Simulation summary

Task: estimate the ωB97M-V/SMD//B3LYP-D4 result for the first saddle point for Ti-N bond cleavage in Ti(OH)₃-NHTi(OH)₃, a cluster model of an oxidised titanium nitride surface, by NH₃ in water (3 further explicit waters, etchant at 1 mol/L, a path on which the metal first binds the new group; at this point: Ti-N forms).
Answer: Ti-N Wiberg bond order (forming bond) 0.11